Computed values

With DFT (PBE), we obtain for a thin film exposing the (100) face of Ag3 Sn1 (ca. 7 Å thick, outermost silver exchanged for palladium) a mean distance to the nearest neighbour of 2.805 Å, a height between the outermost atoms of 4.922 Å and a distance from a replaced site to the nearest atom of the rest of the film of 2.756 Å.
Calculations on Al1 As1 In1 P1(11-20) surface (R3m, No. 160) (8.2 Å thick film) with DFT (PBEsol) yield a mean distance to the nearest neighbour of 2.415 Å, a distance between the film's outermost nuclei of 6.717 Å and a shortest distance between two atoms of 2.328 Å.
Calculations on Al1 Cu1 Ta2(110) surface (Pmmm, No. 47) (9.2 Å thick film) with DFT (PBEsol) yield a mean distance to the nearest neighbour of 2.694 Å, a distance between the film's outermost nuclei of 7.508 Å and a shortest distance between two atoms of 2.651 Å.
Calculations on a 2D form of Mo1 Re1 S3 Se1 (Pm, No. 6) (1 monolayer) with PBE+D3(BJ) yield a mean distance to the nearest neighbour of 2.411 Å, a height between the outermost atoms of 3.471 Å, a lattice constant a of 3.128 Å and a lattice constant b of 5.493 Å.
Calculations on O1 Ti2 Zr1(100) surface (Cmmm, No. 65) (11.7 Å thick film) with DFT (PBE) yield a mean distance to the nearest neighbour of 2.143 Å, a distance between the film's outermost nuclei of 9.607 Å and a shortest distance between two atoms of 2.072 Å.
Calculations on a 2D form of Br1 Cl1 Cu1 (Cm, No. 8) (3-layer slab) with PBE+D3(BJ) yield a mean distance to the nearest neighbour of 2.331 Å, a height between the outermost atoms of 14.40 Å and a mean spacing of the layers of 5.762 Å.
With DFT (r2SCAN), we obtain for gamma′-Cu3Al(100) surface (4.2 Å thick film) a mean distance to the nearest neighbour of 2.562 Å, a distance between the film's outermost nuclei of 2.165 Å and a shortest distance between two atoms of 2.557 Å.
With DFT (PBE), we obtain for the (110) surface of Sc4InN5 (I4/mmm) (4.6 Å film) a mean distance to the nearest neighbour of 2.156 Å, a distance between the film's outermost nuclei of 2.413 Å and a shortest distance between two atoms of 2.121 Å.
Calculations on the (100) surface of orthorhombic CaTiO3 (Pnma) (8.2 Å film) with DFT (PBEsol) yield a mean distance to the nearest neighbour of 1.956 Å, a distance between the film's outermost nuclei of 7.270 Å and a shortest distance between two atoms of 1.755 Å.
With DFT (PBEsol), we obtain for a (001) film of AuGa (about 13 Å thick, with Sn for the outermost Ga) a mean distance to the nearest neighbour of 2.623 Å, a height between the outermost atoms of 12.19 Å and a distance from a replaced site to the nearest atom of the rest of the film of 2.800 Å.
With DFT (r2SCAN), we obtain for Ca1 I2(001) surface (Pnnm, No. 58) (9.1 Å thick film) a mean distance to the nearest neighbour of 3.040 Å, a distance between the film's outermost nuclei of 7.362 Å and a shortest distance between two atoms of 3.007 Å.
With DFT (PBE), we obtain for δ-WN(11-20) surface (P-6m2, No. 187) (4.3 Å thick film) a mean distance to the nearest neighbour of 2.113 Å, a distance between the film's outermost nuclei of 2.707 Å and a shortest distance between two atoms of 2.087 Å.
With DFT (PBEsol), we obtain for ordered W0.8Mo0.2(0001) surface (R-3m, No. 166) (13.6 Å thick film) a mean distance to the nearest neighbour of 2.627 Å, a distance between the film's outermost nuclei of 12.20 Å and a shortest distance between two atoms of 2.482 Å.
With DFT (r2SCAN), we obtain for the (010) surface of PtPd5Si3 (Amm2) (5.6 Å film) a mean distance to the nearest neighbour of 2.377 Å, a distance between the film's outermost nuclei of 4.133 Å and a shortest distance between two atoms of 2.355 Å.
With DFT (PBE), we obtain for a thin film exposing the (010) face of Mn1 Nb1 (slab thickness ca. 11 Å, Miller indices {110} in the underlying cubic lattice, Fe substitution at the outermost Mn positions) a mean distance to the nearest neighbour of 2.562 Å, a height between the outermost atoms of 9.201 Å and a distance from a replaced site to the nearest atom of the rest of the film of 2.506 Å.
Calculations on B20 MnSi(001) surface (P2_13, No. 198) (4.5 Å thick film) with DFT (PBEsol) yield a mean distance to the nearest neighbour of 2.335 Å, a distance between the film's outermost nuclei of 2.990 Å and a shortest distance between two atoms of 2.304 Å.
With PBE+D3(BJ), we obtain for a 2D form of S1 Se1 Sn1 (P3m1, No. 156) (3-layer slab) a mean distance to the nearest neighbour of 2.638 Å, a height between the outermost atoms of 14.83 Å and a mean spacing of the layers of 5.851 Å.
With DFT (PBE), we obtain for Fe1 Mn1 Ni2(100) surface (I-4m2, No. 119) (7.1 Å thick film) a mean distance to the nearest neighbour of 2.455 Å, a distance between the film's outermost nuclei of 5.565 Å and a shortest distance between two atoms of 2.413 Å.
With DFT (PBEsol), we obtain for In1 N4 Sc2 Y1(010) surface (C2/m, No. 12) (8.2 Å thick film) a mean distance to the nearest neighbour of 2.151 Å, a distance between the film's outermost nuclei of 6.579 Å and a shortest distance between two atoms of 2.039 Å.
With DFT (PBEsol), we obtain for Rh(111) surface (Fm-3m, No. 225) (10.9 Å thick film) a mean distance to the nearest neighbour of 2.649 Å, a distance between the film's outermost nuclei of 8.650 Å and a shortest distance between two atoms of 2.643 Å.
Calculations on the (100) surface of TiO2(B) (C2/m) (11.8 Å film) with DFT (PBE) yield a mean distance to the nearest neighbour of 1.851 Å, a distance between the film's outermost nuclei of 10.17 Å and a shortest distance between two atoms of 1.733 Å.
Calculations on Co1 Ni1 Pt2 Si2(11-20) surface (R3m, No. 160) (5.8 Å thick film) with DFT (PBE) yield a mean distance to the nearest neighbour of 2.296 Å, a distance between the film's outermost nuclei of 3.849 Å and a shortest distance between two atoms of 2.247 Å.
With DFT (PBE), we obtain for Ge6 Nb1 Ta2(001) surface (C222, No. 21) (6.8 Å thick film) a mean distance to the nearest neighbour of 2.659 Å, a distance between the film's outermost nuclei of 4.896 Å and a shortest distance between two atoms of 2.588 Å.
Calculations on Au1 Cu1(11-20) surface (P-6m2, No. 187) (8.6 Å thick film) with DFT (PBE) yield a mean distance to the nearest neighbour of 2.585 Å, a distance between the film's outermost nuclei of 7.151 Å and a shortest distance between two atoms of 2.540 Å.
With DFT (r2SCAN), we obtain for C14 ZrOs2(10-10) surface (9.0 Å thick film) a mean distance to the nearest neighbour of 2.632 Å, a distance between the film's outermost nuclei of 7.590 Å and a shortest distance between two atoms of 2.396 Å.
Calculations on Au1 Co1 Ge1 Si1(100) surface (Pmn2_1, No. 31) (5.4 Å thick film) with DFT (PBEsol) yield a mean distance to the nearest neighbour of 2.325 Å, a distance between the film's outermost nuclei of 3.924 Å and a shortest distance between two atoms of 2.213 Å.
With DFT (PBEsol), we obtain for O2 Si1(010) surface (Cc, No. 9) (13.1 Å thick film) a mean distance to the nearest neighbour of 1.590 Å, a distance between the film's outermost nuclei of 11.93 Å and a shortest distance between two atoms of 1.537 Å.
With DFT (r2SCAN), we obtain for the (001) surface plane of wilkmanite (Ni3Se4) (10.5 Å thick film) a mean distance to the nearest neighbour of 2.314 Å, a distance between the film's outermost nuclei of 9.915 Å and a shortest distance between two atoms of 2.250 Å.
With DFT (r2SCAN), we obtain for hexagonal ZnS(10-10) surface (6.6 Å thick film) a mean distance to the nearest neighbour of 2.249 Å, a distance between the film's outermost nuclei of 4.726 Å and a shortest distance between two atoms of 2.211 Å.
Calculations on Pb4 S5 Sn1(100) surface (I4/mmm, No. 139) (4.2 Å thick film) with DFT (PBE) yield a mean distance to the nearest neighbour of 2.714 Å, a distance between the film's outermost nuclei of 2.160 Å and a shortest distance between two atoms of 2.672 Å.
With DFT (PBEsol), we obtain for a (010) film of TiMo (about 9 Å thick ({110} on the underlying cubic axes), with Nb for the outermost Ti) a mean distance to the nearest neighbour of 2.645 Å, a height between the outermost atoms of 7.073 Å and a distance from a replaced site to the nearest atom of the rest of the film of 2.650 Å.
Calculations on Al2 Mn1 Mo3(110) surface (P4mm, No. 99) (4.4 Å thick film) with DFT (PBEsol) (remark: doubtful) yield a mean distance to the nearest neighbour of 2.438 Å, a distance between the film's outermost nuclei of 2.514 Å and a shortest distance between two atoms of 2.215 Å.